Q: What does PBE give for the (010) surface of TaTi2C3 in Immm (d_slab = 6.6 Å)?
A: The WF is 3.8 eV.